| Compound | Symmetry | System | Theory | Remark | Substitutional energy [eV] |
|---|---|---|---|---|---|
| CuAlSe2 | Amm2 | In_Al, sublattice concentration 1/9 | PBE+rVV10L | doubtful: it includes the strain energy of another functional's geometry | 0.56 |
| RhAsI | P3m1 | Sn substituting for As, 1 in 9 | rev-vdW-DF2 | doubtful: it includes the strain energy of another functional's geometry | 0.29 |
| ordered CdSe0.2Te0.8 | R3m | Bi_Te (site 1 of 4), sublattice concentration 1/16 | LDA | doubtful: it includes the strain energy of another functional's geometry | 1.72 |
| alpha-Si3N4 | P31c | C_N (site 1 of 4), sublattice concentration 1/16 | PBEsol | - | 3.89 |
| AuInTe2 | R3m | As_Te (next to 3 Au and 1 In), sublattice concentration 1/14 | SevenNet-l3i5 (machine-learned potential) | - | 0.62 |
| In2AlAs2Sb | P3m1 | Sn_Sb, -1.6% biaxial strain in the (0001) plane (indexed on the ordered cell), 1 in 4 | LDA | doubtful: it includes the strain energy of another functional's geometry | 0.41 |
| Sc4Ir7Si6 | Im-3m | Ge substituting for Si, 1 in 12 | PET-OMat-S (machine-learned potential) | - | 0.51 |
| ordered Ge1.5Si1.5C | R3m | Ga_Si (next to 3 C and 1 Si), sublattice concentration 1/12 | PBE | - | -0.71 |
| ordered W0.5Mo0.5S1.5Se0.5 | R3m | Sb_Se, -1.5% biaxial strain in the (0001) plane (indexed on the ordered cell), 1 in 4 | LDA | doubtful: it includes the strain energy of another functional's geometry | 2.32 |
| In2AlAsSb2 | P3m1 | Mg_In (next to 1 As and 3 Sb), +2% biaxial strain in the (0001) plane (indexed on the ordered cell), 1 in 8 | PET-OMat-S (machine-learned potential) | - | 0.05 |
| ordered In0.25Al0.75As0.25Sb0.75 | R3m | Zn_In, sublattice concentration 1/4 | r2SCAN | - | 0.21 |
| sinoite (Si2N2O) | - | B_Si, sublattice concentration 1/12 | SevenNet-0 (machine-learned potential) | - | 2.40 |
| MnPt2Ni9 | P2/m | Ag_Pt, sublattice concentration 1/4 | PET-OMat-S (machine-learned potential) | - | 1.07 |
| ordered ZnSn0.5Ge0.5N2 | Pc | Sb_Ge, sublattice concentration 1/4 | LDA | doubtful: it includes the strain energy of another functional's geometry | 2.57 |
| Hf3ZrC3N | R3m | Cl_C (site 3 of 3), sublattice concentration 1/12 | AM05 | doubtful: it includes the strain energy of another functional's geometry | 1.93 |
| Mg2TiSiO6 | R3 | Ga_Si, sublattice concentration 1/4 | MACE-MPA-0+D3(BJ) (machine-learned potential) | - | 3.38 |
| Ta2Si | I4/mcm | Ni_Si, sublattice concentration 1/8 | PET-OMat-S (machine-learned potential) | - | 0.76 |
| Ti2NbAlC2 | P3m1 | Mo substituting for Nb (6-fold site), 1 in 8 | MACE-MPA-0 (machine-learned potential) | - | 0.96 |
| V3B2 | P4/mbm | Ti_V (6-fold site), sublattice concentration 1/18 | MACE-MPA-0 (machine-learned potential) | - | -0.02 |
| GeBi2Te4 | R-3m | I_Te (3-fold site), sublattice concentration 1/16 | PET-MAD-S 1.6 (machine-learned potential) | doubtful: it includes the strain energy of another functional's geometry | -0.23 |
| CuPt-ordered GaAs0.5Sb0.5 | - | Al_Ga (next to 3 As and 1 Sb), sublattice concentration 1/14 | PBE | doubtful: it includes the strain energy of another functional's geometry | -0.17 |
| TiN | I4/mmm | Sn_Ti, 1-in-16 doping, with +2.25% equibiaxial strain parallel to (001) | optB88-vdW | doubtful: it includes the strain energy of another functional's geometry | 7.03 |
| ScCuSi | P-62m | In_Si (next to 6 Cu and 3 Sc), sublattice concentration 1/9 | PBE | - | 1.11 |
| ordered Hf0.25Zr0.75 | P63/mmc | Sc_Hf, sublattice concentration 1/6 | PET-OMat-S (machine-learned potential) | - | -0.18 |